Calculated properties

Within PBE0-D3(BJ)//ωB97X-D3(BJ), gaseous AuBr3 (name: gold tribromide) (remark: not checked against measurements) is found to have an IE_v of 9.82 eV, an adiabatic IE with rearrangement upon ionization of 9.08 eV, an electron affinity (vertical) of 4.00 eV, an EA_ad of 4.34 eV and a VDE of the anion of 4.54 eV.

Within B2GP-PLYP-D3(BJ)//ωB97X-D3(BJ), gaseous c-C4H7F (name: fluorocyclobutane) is found to have an IE_v of 11.18 eV and an adiabatic ionisation energy of 9.87 eV.

gaseous RuO2(OH)2 (name: dihydroxodioxoruthenium) was studied in B2GP-PLYP-D3(BJ)//ωB97X-D3(BJ) (remark: not checked against measurements; the double hybrid and the other functionals disagree; spin-contaminated), where its IE_v equals 11.45 eV.

Within B2GP-PLYP-D3(BJ)//ωB97X-D3(BJ), gaseous InHMe (name: hydrido(methyl)indium) (remark: not checked against measurements) is found to have an IE_v of 7.16 eV, an adiabatic ionisation energy of 6.19 eV, an electron affinity (vertical) of 0.80 eV, an EA_ad of 1.25 eV and a VDE of the anion of 1.52 eV.